DFT results

Calculations on a 5-layer stack of InSe in AbbA BccB CaaC BccB CaaC stacking (atomic planes listed from the bottom, A/B/C for anions and a/b/c for cations) with optB86b-vdW (remark: not checked against measurements; sensitive to the choice of valence shells) yield an out-of-plane distance between the interfacial atomic planes of layers 1 and 2 from the bottom of 3.011 Å, an out-of-plane distance between the interfacial atomic planes of layers 2 and 3 from the bottom of 3.008 Å, an out-of-plane distance between the interfacial atomic planes of layers 3 and 4 from the bottom of 3.008 Å and an out-of-plane distance between the interfacial atomic planes of layers 4 and 5 from the bottom of 3.011 Å. Calculations on 6-layer WS₂ in the AbA–BcB–CaC–AbA–CaC–BcB stacking order (bottom to top) (atomic planes listed from the bottom, A/B/C for anions and a/b/c for cations) with r²SCAN+rVV10 yield an out-of-plane distance between the interfacial atomic planes of layers 1 and 2 from the bottom of 3.130 Å, an out-of-plane distance between the interfacial atomic planes of layers 2 and 3 from the bottom of 3.119 Å, an out-of-plane distance between the interfacial atomic planes of layers 3 and 4 from the bottom of 3.117 Å, an out-of-plane distance between the interfacial atomic planes of layers 4 and 5 from the bottom of 3.118 Å and an out-of-plane distance between the interfacial atomic planes of layers 5 and 6 from the bottom of 3.129 Å. Calculations on 6-layer MoS₂ with stacking order AbA-CaC-AbA-BcB-AbA-BcB (atomic planes listed from the bottom, A/B/C for anions and a/b/c for cations) with r²SCAN+rVV10 yield an out-of-plane distance between the interfacial atomic planes of layers 1 and 2 from the bottom of 3.105 Å, an out-of-plane distance between the interfacial atomic planes of layers 2 and 3 from the bottom of 3.094 Å, an out-of-plane distance between the interfacial atomic planes of layers 3 and 4 from the bottom of 3.091 Å, an out-of-plane distance between the interfacial atomic planes of layers 4 and 5 from the bottom of 3.095 Å and an out-of-plane distance between the interfacial atomic planes of layers 5 and 6 from the bottom of 3.106 Å. Calculations on a 6-layer WSe₂ slab with layer sequence AbA, CaC, BcB, CaC, AbA, BcB, listed from the bottom (atomic planes listed from the bottom, A/B/C for anions and a/b/c for cations) with optB86b-vdW (remark: not checked against measurements; sensitive to the choice of valence shells) yield an out-of-plane distance between the interfacial atomic planes of layers 1 and 2 from the bottom of 3.194 Å, an out-of-plane distance between the interfacial atomic planes of layers 2 and 3 from the bottom of 3.194 Å, an out-of-plane distance between the interfacial atomic planes of layers 3 and 4 from the bottom of 3.195 Å, an out-of-plane distance between the interfacial atomic planes of layers 4 and 5 from the bottom of 3.193 Å and an out-of-plane distance between the interfacial atomic planes of layers 5 and 6 from the bottom of 3.195 Å. With r²SCAN+rVV10, we obtain for MoSe₂ (5L, AbA-BcB-AbA-BcB-CaC) (atomic planes listed from the bottom, A/B/C for anions and a/b/c for cations) an out-of-plane distance between the interfacial atomic planes of layers 1 and 2 from the bottom of 3.251 Å, an out-of-plane distance between the interfacial atomic planes of layers 2 and 3 from the bottom of 3.245 Å, an out-of-plane distance between the interfacial atomic planes of layers 3 and 4 from the bottom of 3.245 Å and an out-of-plane distance between the interfacial atomic planes of layers 4 and 5 from the bottom of 3.250 Å.